| formula | symmetry | functional | result |
|---|---|---|---|
| KSe₃ | #5 | r2SCAN+rVV10 | K 3p electron count per atom (filled states) 6.0; band center ε_3p − E_VBM of occupied K states -14.02 eV; Se 4p electron count per atom (filled states) 4.3; band center ε_4p − E_VBM of occupied Se states -3.08 eV |
| Ba₂Ag₂USe₅ | #12 | r2SCAN+rVV10 shifted to the HSE06 gap | static index of refraction (electronic only) 2.48; electronic contribution to the dielectric constant 6.17; refractive index at 589 nm 2.70; Δn(λ → ∞) 0.069; refractive-index anisotropy at 589 nm 0.120; optical absorption edge at 1 μm⁻¹ (direct transitions only) 2.23 eV |
| SrMg₂Ag | #63 | r2SCAN | atomic volume 27.1 Å³ per atom |
| Na₂SeS₃ | #14 | r2SCAN | E_above_hull 0.0 meV/atom; crystal binding energy relative to isolated atoms 2.97 eV per atom; volumetric mass density 2.54 g/cm³ |